{"compound": "(101) surface of α-cristobalite SiO₂ with 4.9 Q³ silanols/nm²", "system": "band of the rock of CH3 bonded to C (the highest in wavenumber of 5 such; 2 modes per cell) at the reacting site after the step O-SiMe3* + [AlMe2(OiPr)]2 → O-Al2Me3(OiPr)2* + SiMe4 (earlier: SiMe3(NMe2) binds at O-H and loses NMe2 as HNMe2), slab model with a cell area of 1.6 nm²", "method": "DFT-PBEsol", "remark": "not checked against measurements; the product may have lower forms", "infrared intensity (per cell, field normal to the surface) [km/mol]": 2.0}
{"compound": "Al(CH3)3 adsorbed on Mo(321) precovered with 5.4 I per nm²", "system": "1.11 nm² cell", "method": "optB88-vdW//rev-vdW-DF2", "remark": "the same calculation in rev-vdW-DF2 missed its lab check on clean surfaces; the layer rearranges into a higher form than its reference, and a lower one may exist; an adsorbed state may be short-lived", "adsorption energy (negative if bound) [eV]": -0.47, "change in adsorption energy from the clean surface (positive if weaker) [eV]": 1.90}
{"compound": "In-Ga-Zn oxide (amorphous, 3:1:2 metal atomic ratio)", "system": "H atom (neighbours Ga at 1.64 Å (which has 4 O), In at 2.16 Å (5 O); nearest O at 2.42 and 2.56 Å) at an O vacancy with one H 2.0 Å away (charge -1; as H on metal; the missing O was bonded to 3 In; the metals nearest to the vacant site are In at 1.7 Å, In at 1.7 Å, In at 2.2 Å, Ga at 3.6 Å and Ga at 3.6 Å)", "method": "HSE06 on r2SCAN geometries", "remark": "such values missed their lab check, which had only other elements; a learned potential made the glass; metals trap two of the electrons, and in HSE06 such forms are almost never as stable as charge +1", "quadrupole coupling C_Q of ²H [MHz]": 0.057, "field-gradient asymmetry η": 0.34}
{"compound": "fluorinated α-Al₂O₃(0001), θ(F) = 15.3 nm⁻²", "system": "ligand transfer F* + Zn(C2H5)2 → C2H5* + ZnF(C2H5), which hands C2H5 to a top Al atom (originally bonded to 3 O and 3 F), in-plane supercell area: 1.37 nm2", "method": "HSE06-D3(BJ)//r2SCAN+rVV10", "remark": "not checked against measurements", "adsorption energy before reaction (negative if bound) [eV]": -0.51, "reaction energy (from the separated reactants to the separated products) [eV]": 1.83, "reaction energy (from the separated reactants to the adsorbed products, before desorption) [eV]": 0.99, "desorption energy of the gaseous product [eV]": 0.84}
{"compound": "hydroxylated MgO(111) surface (13.1 bridging OH per nm²) after substitution of 13.1 OH per nm² with Cl", "system": "in-plane supercell area: 0.92 nm2", "method": "RPBE//r2SCAN+rVV10", "remark": "a rebuilt layer, which a real surface needn't reach", "shift of the vacuum level from the unmodified surface (against the potential deep in the slab) [eV]": 4.08}
{"compound": "diamond cubic silicon", "system": "As_Si–Fᵢ pair, total magnetic moment 0 μB for q = +2 and 1 μB for q = +1", "method": "HISS", "remark": "one charge is never the lowest (negative U); the pair isn't bound at some charges; such barriers missed their lab check, and real ones can be far lower", "classical capture barrier from the configuration-coordinate curves (hole capture at charge +1) [eV]": 0.25}
{"compound": "Al₂O₃ on InGaZnO₄ (both amorphous)", "system": "In atom (bonded to 5 O at 2.04 to 2.43 Å; 3.5 Å from the defect's centre; 0.5 Å into the amorphous InGaZnO4 from the interface) at an O vacancy with added S (charge +6; 0.9 Å into the amorphous InGaZnO4 from the interface) in a stack", "method": "PBEsol ΔSCF on HSE06 geometries", "remark": "atoms' shifts narrowly missed their lab check; one small model of the interface; includes a wider rearrangement of the stack; an unsure alignment; atoms move off their sites; a final state kept from drawing electrons into an empty level", "core-level In 3d binding-energy shift (relative to the mean line inside the amorphous InGaZnO4 without the defect) [eV]": 1.20, "initial-state part of the In 3d shift (relative to the mean line inside the amorphous InGaZnO4 without the defect) [eV]": 1.15, "final-state (screening) part of the In 3d shift (relative to the mean line inside the amorphous InGaZnO4 without the defect) [eV]": 0.05}
{"compound": "β-Si₃N₄(0001) with a mixed termination of 6.0 NH₂ nm⁻² and 6.0 NH nm⁻²", "system": "etch step (*N)2(*NH)SiF + HF(g) → (*N)2SiF2···*NH2 (HF adding across the Si-N back bond (to *NH); biaxially strained by -4%), lateral cell size: 1.38 nm²", "method": "RPBE//r2SCAN+rVV10", "remark": "not checked against measurements", "adsorption energy before reaction (negative if bound) [eV]": -0.53}
{"compound": "monoclinic hafnium oxide", "system": "F_O–Ti_Hf pair, O site with Hf coordination number 3 and average bond distance 2.08 Å, supercell moment 0 μB for charge +1, 1 μB for charge 0, metastable atomic arrangement for charge 0", "method": "HISS", "remark": "this method missed its lab check", "transition level above valence band (+1/0) [eV]": 3.50, "transition level below conduction band (+1/0) [eV]": 3.08}
{"compound": "(0001) LaF₃ surface", "system": "ligand transfer F* + TiCl4 → Cl* + TiFCl3, which hands Cl to a top La atom (originally bonded to 9 F; already with 1 Cl in place of as many F), in-plane supercell area: 1.33 nm2", "method": "rev-vdW-DF2//r2SCAN+rVV10", "remark": "not checked against measurements; other bonds change too", "adsorption energy before reaction (negative if bound) [eV]": -0.97, "reaction energy (from the separated reactants to the separated products) [eV]": -0.28, "reaction energy (from the separated reactants to the adsorbed products, before desorption) [eV]": -1.22, "desorption energy of the gaseous product [eV]": 0.94}
{"compound": "a-InGaO (In:Ga = 1:1)", "system": "O atom (bonded to 2 In and 1 Ga at 1.86 to 2.19 Å), quenched structure 6, no defects", "method": "LAK on r2SCAN geometries", "remark": "such values missed their lab check; a learned potential made the glass", "quadrupole coupling C_Q of ¹⁷O [MHz]": 3.62}
{"compound": "polar orthorhombic (Pca21) HfO₂ with Mg on 6.25% of the cation sites and Nb on 12.5% of the cation sites", "system": "stress-free, single Hf₂₆Nb₄Mg₂O₆₄ special quasirandom structure, collective polarization reversal through the nonpolar tetragonal intermediate", "method": "r2SCAN+rVV10", "remark": "the tetragonal structure is distorted", "volume per cation site (at the transition state) [Å³]": 33.06, "calculated band gap (at the transition state) [eV]": 3.39}
{"compound": "monoclinic zirconia", "system": "Cu_Zr, total magnetic moment 1 μB for q = -2 and 0 μB for q = -3", "method": "DFT-HSE06", "remark": "the host also self-traps holes; such energies were too low in their lab check", "vertical emission energy if radiative (hole capture at charge -3) [eV]": 3.02, "vertical photoionization energy (hole release from charge -2) [eV]": 5.22}
{"compound": "Al on Sn's site in free-standing monolayer SnS (puckered)", "method": "rev-vdW-DF2", "remark": "a lower bound, as the guest's own compounds aren't counted; not checked against measurements", "formation energy when neutral (Sn-rich, with Al from fcc Al) [eV]": -0.21, "formation energy when neutral (S-rich, with Al from fcc Al) [eV]": -1.05}
{"compound": "C (carbon)", "space_group": "Fd3̄m", "system": "Ir_C, charge 0, spin 1/2, about C3v symmetry, nucleus: Ir with 12 C at 1.84 to 2.58 Å, part of the defect and with the most spin", "method": "DD-PBE0 on HSE06 geometries", "remark": "transition-metal guests' couplings missed their lab check; the orbital term is left out, and may be large; the isotropic part lacks core polarization", "axial ¹⁹³Ir hyperfine coupling b (A∥ = a + 2b) [MHz]": 51.4}
{"compound": "GaN (P63mc) with Cl on 6.25% of the N sites (2.7×10²¹ cm⁻³)", "system": "periodic array of neutral dopants, at the undoped r2SCAN lattice, no spin-orbit coupling", "method": "TASK on r2SCAN geometries", "remark": "not checked against measurements; the structure may be peculiar to so small a cell", "calculated mean energy of the impurity band in the gap (above the valence band edge) [eV]": 2.68, "calculated bottom of the impurity band in the gap (above the valence band edge) [eV]": 1.84, "calculated top of the impurity band in the gap (above the valence band edge) [eV]": 3.02, "filling of the impurity band in the gap [%]": 100, "share on Cl of the impurity band in the gap [%]": 1, "share on Cl's neighbors of the impurity band in the gap [%]": 44}